DFT results

| Crystal | Space group | Case | Functional | Bond length N-Zr (at the defect) [Å] |
|---|---|---|---|---|
| bixbyite In2O3 | Ia-3 | N on O's site next to Zr on In's site, charge 0, C1 symmetry | RPBE at r2SCAN's lattice | 2.063 |